Task: estimate the PBE+D3(BJ) result for ZnTe (space group P6422).
Answer: ΔE relative to the ZB phase 106.5 meV/atom

Task: estimate the GGA-PBE result for tetragonal ordered Hf0.75Ti0.25S2 (space group I-42m) (remark: doubtful).
Answer: me* 4.63 m0

Q: What does GW (G0W0@PBE) give for zinc blende GaP (space group F-43m)?
A: The calculated bandgap is 2.09 eV.
Experiment gives GaP (F-43m) a band gap of 2.3 eV (p-type).

Task: estimate the HSE result for orthorhombic Cl5IPbSnTl2 (space group Pmmm) (at the lattice parameters of Cs2PbSnICl5).
Answer: calculated bandgap 1.92 eV

Q: What does MACE-MPA-0 (machine-learned potential) give for tetragonal ordered CsTa0.5Nb0.5O3 (space group P4/mmm)?
A: The cell volume per atom is 14.4 Å³ per atom.

Task: estimate the GFN1-xTB (tight binding) result for monoclinic ordered W0.5Mo0.5S1.5Se0.5 (space group Cm) (-3% biaxial strain in (100), no Poisson relaxation).
Answer: calculated bandgap 1.46 eV

Q: What does PET-OMAD-S (machine-learned potential) give for trigonal Al2BSb4Sc (space group P3m1)?
A: The cell volume per atom is 26.9 Å³ per atom.

Task: estimate the GGA-PBEsol result for BaSrHfTiO6 (space group Pmm2).
Answer: cell volume per atom 13.2 Å³ per atom

Q: What does SCAN give for rhombohedral C2N3Nb2Ti3 (space group R3m) (biaxially strained by +2.25% in the (0001) plane)?
A: The cell volume per atom is 10.6 Å³ per atom.

Task: estimate the GGA-PBE result for trigonal Cs2F6Nb (space group P-3m1).
Answer: calculated bandgap 0.00 eV

Task: estimate the GLLB-SC result for Zn3SSe2 (space group P3m1) (+1% uniaxial strain along [1-100]).
Answer: calculated smallest valence-to-conduction band gap at the same k-point 2.482 eV

Task: estimate the PW91 result for rhombohedral Co3Fe2Ni3 (space group R-3m) (remark: doubtful: it includes the strain energy of another functional's geometry).
Answer: ΔHf 0.06 eV atom⁻¹

Task: estimate the GGA-PBE result for tetragonal ordered PbZr0.5Hf0.5O3 (space group P4/mmm) (at the lattice parameters of Pb2ZrTiO6).
Answer: me* 0.26 m0

Q: What does PBE+D4 give for orthorhombic AlIn2N3 (space group Cmc2_1)?
A: The hole effective mass (harmonic mean over directions) is 0.299 m0.

Q: What does PET-OMat-S (machine-learned potential) give for cubic CuTa3 (space group Pm-3m) (remark: without LO-TO splitting)?
A: The highest optical phonon frequency at Γ is 190 1/cm.

Q: What does GGA-PBEsol give for CuNbS3 (space group R3c) (remark: without LO-TO splitting)?
A: The highest optical phonon frequency at Γ is 439 1/cm.